Calculations on TlHoSiS4 [P21/m] with r2SCAN+rVV10 yield an electrons per atom (filled shells, Tl 6s) of 1.9, a band centre from the valence band top (filled shells, Tl 6s) of -3.71 eV, an electrons per atom (filled shells, Tl 6p) of 0.8, an electrons per atom (filled shells, Ho 5d) of 1.7, an electrons per atom (filled shells, Si 3p) of 2.2 and an electrons per atom (filled shells, S 3p) of 4.7. Calculations on orthorhombic La3Al [Pmmn, No. 59] with r²SCAN yield an absorption of a small sphere in water (400 to 700 nm) of 13 μm²/μm³ and an absorption of a small sphere in water (700 to 1350 nm) of 3.6 μm²/μm³.